| Crystal | Symmetry | System | Theory | Remark | Result |
|---|---|---|---|---|---|
| CsKO$_2$ | C2/c | neutral potassium vacancy defect (VK), supercell of 32 atoms | DFT-r2SCAN | doubtful: the cell's symmetry or starting geometry may have kept it from a lower structure | avg. 1NN radial relaxation around the defect (+ outward, − inward) 0.199 Å; maximum host-atom displacement 0.378 Å |
| C$_4$TaTi$_3$ | Cmmm | neutral carbon vacancy defect (VC) (next to 2 Ta and 4 Ti), supercell of 32 atoms | DFT-r2SCAN | - | avg. 1NN radial relaxation around the defect (+ outward, − inward) 0.083 Å; maximum host-atom displacement 0.093 Å |
| Al$_4$Nb$_2$Ni$_3$Ru$_3$ | P1 | neutral ruthenium-on-nickel antisite (RuNi) (site 2 of 3), supercell of 36 atoms | DFT-r2SCAN | doubtful: a label or description may not fit the structure that was computed | avg. 1NN radial relaxation around the defect (+ outward, − inward) 0.015 Å |
| FeIr$_2$Mg | P4/mmm | neutral iridium vacancy defect (VIr), supercell of 32 atoms | DFT-PBEsol | - | avg. 1NN radial relaxation around the defect (+ outward, − inward) -0.021 Å; maximum host-atom displacement 0.089 Å |
| CPtSc$_3$ | Imma | neutral carbon vacancy defect (VC), supercell of 30 atoms | DFT-r2SCAN | - | avg. 1NN radial relaxation around the defect (+ outward, − inward) 0.051 Å; maximum host-atom displacement 0.136 Å |
| Al$_2$Cu$_3$Y | Cmcm | neutral copper-on-aluminum antisite (CuAl), supercell of 24 atoms | DFT-r2SCAN | - | avg. 1NN radial relaxation around the defect (+ outward, − inward) -0.019 Å; maximum host-atom displacement 0.082 Å |
| Ti2NbAl9 | Immm | neutral Al vacancy (site 3 of 4), 36-atom cell | DFT-r2SCAN | - | avg. 1NN radial relaxation around the defect (+ outward, − inward) -0.029 Å; maximum host-atom displacement 0.084 Å |
| BaBiLaNiO$_6$ | Cm | neutral barium vacancy defect (VBa), supercell of 40 atoms | DFT-r2SCAN | - | avg. 1NN radial relaxation around the defect (+ outward, − inward) 0.096 Å; maximum host-atom displacement 0.212 Å |
| Ba$_2$CuGa$_3$Ge$_4$ | P-4m2 | neutral germanium-on-gallium antisite (GeGa) (5-fold site), supercell of 30 atoms | DFT-r2SCAN | - | avg. 1NN radial relaxation around the defect (+ outward, − inward) 0.026 Å; maximum host-atom displacement 0.045 Å |
| Hf$_4$SSe$_5$Te$_2$ | P3m1 | neutral tellurium-on-selenium antisite (TeSe) (site 2 of 5), supercell of 36 atoms | r²SCAN+D3(BJ) | - | avg. 1NN radial relaxation around the defect (+ outward, − inward) 0.084 Å; maximum host-atom displacement 0.100 Å |
| Mo$_3$Ru | Pm-3n | neutral ruthenium vacancy defect (VRu), supercell of 32 atoms | DFT-r2SCAN | - | avg. 1NN radial relaxation around the defect (+ outward, − inward) -0.057 Å; maximum host-atom displacement 0.058 Å |
| Au$_2$Pd$_9$Zn | P4/mmm | neutral palladium-on-gold antisite (PdAu), supercell of 24 atoms | DFT-r2SCAN | - | avg. 1NN radial relaxation around the defect (+ outward, − inward) -0.013 Å; maximum host-atom displacement 0.021 Å |